According to PET-OMat-S (machine-learned potential), a neutral Cd vacancy in Pb2CdS3 [P-3m1] (24-atom cell, from the pure elements) has a defect formation enthalpy ΔHf of 2.1 eV.
At the LDA level, neutral Vac(Al) in CaAg2AlS4 [I-42m, #121] (32-atom cell, from the pure elements) (remark: doubtful: it includes the strain energy of another functional's geometry) shows a defect formation enthalpy ΔHf of 5.5 eV.
At the PBEsol level, a neutral Sb interstitial in Sc10Ga3Sb3 [P-62m] (32-atom cell, from the pure elements) shows a defect formation enthalpy ΔHf of -1.0 eV.
At the N12 level, a neutral Ni-on-Bi antisite in Ni3In2Bi [P-6m2] (36-atom cell, from the pure elements) (remark: doubtful: it includes the strain energy of another functional's geometry) shows a defect formation enthalpy ΔHf of 1.1 eV.